Simulation summary

Ta6VMo5C2N6 (P4mm, #99) (middle dopant pair) was studied in HISS (remark: doubtful: it includes the strain energy of another functional's geometry), where its pair interaction energy E_int (negative values indicate attraction) equals -0.076 eV.

Within DFT (LDA), VSnS2Se2 (Pm) is found to have an electronic density of states near the Fermi level (within about 0.4 eV) of 0.592 states/eV per atom, a spin polarisation near the Fermi level of 19.32 % and a maximum spin magnetic moment on a single atom of 0.548 μ_B.

An isolated sheet of TeSe2 was studied in DFT (LDA), where its electron affinity χ equals 5.4 eV.

The (10-11) face of Pt6Ga8Ge (R-3, #148) (11.8 Å thick) was studied in DFT-HSE06, where its electronic density of states near the Fermi level (within about 0.2 eV) equals 0.247 states/eV per atom.

Within DFT-r2SCAN, a sodium-on-tin substitution (NaSn) in A15 niobium-three-tin (Na doping level: 25%) is found to have an electronic density of states near the Fermi level (within about 0.4 eV) of 1.125 states/eV per atom.

Within DFT-PBEsol, Pd4Ga3Ge (R3) is found to have a cell volume per atom of 15 Å³ per atom.

Within DFT-PBEsol, the (11-20) surface of TiNb3CN3 (R3m) (6.2 Å film) is found to have an E_vac − E_F of 3.7 eV.

Within rVV10, WSnTe4 (P1, #1) is found to have an electronic density of states near the Fermi level (within about 0.4 eV) of 0.604 states/eV per atom, a G_VRH of 12.37 GPa, an E_VRH of 32.95 GPa and an isotropic Poisson ratio (VRH) of 0.332.

A tellurium-on-sulfur substitution (TeS) in K2Na2SSe (P4mm, #99) (1 of 4 replaced) was studied in r²SCAN+rVV10, where its computed largest spacing between adjacent energy levels near the Fermi level equals 2.724 eV and its computed energy of the lowest unoccupied state relative to the highest occupied state equals 2.724 eV.

LaUW2B8 (Amm2, #38) was studied in DFT-HSE06 (remark: doubtful: it includes the strain energy of another functional's geometry), where its enthalpy of mixing ΔH_mix from the Cmmm end members UWB4 and LaWB4 equals 26.01 meV per atom.

The (110) face of Ta4Nb4Mo (I4/mmm, #139) (13.8 Å thick) was studied in DFT-r2SCAN, where its electronic density of states near the Fermi level (within about 0.2 eV) equals 1.203 states/eV per atom.

The (111) face of AuCu3-type YPd3 (4.7 Å thick) was studied in r²SCAN+SOC (remark: doubtful), where its E_vac − E_F equals 3.9 eV.

Within DFT-HSE06, NbVO4 (Cmcm, #63) is found to have a maximum spin magnetic moment on a single atom of 1.853 μ_B.

Within PET-OMAD-S (machine-learned potential), a silicon-on-aluminum substitution (SiAl) in beta1-Cu3Al (Fm-3m, #225) (1 of 8 replaced) is found to have a substitution energy of 0.3 eV.

Within BEEF-vdW, CrRhPt14 (P4/mmm) is found to have an electronic density of states near the Fermi level (within about 0.4 eV) of 1.372 states/eV per atom, a spin polarisation near the Fermi level of 14.79 % and a maximum spin magnetic moment on a single atom of 2.564 μ_B.

Within optB88-vdW, HfZrIr4 (F-43m) is found to have an electronic density of states near the Fermi level (within about 0.4 eV) of 0.988 states/eV per atom.